Simulation summary

With r2SCAN, we obtain for chlorine solute at the Σ7 CSL symmetric tilt boundary (321)[-111] in fcc copper (one Cu atom replaced by solute per 0.96 nm² of GB, 1.4 Å from the boundary plane) (remark: this method missed its lab check; the solute relaxes over 1 Å off that site) a segregation energy from a substitutional site in bulk Cu (negative if bound) of -0.79 eV.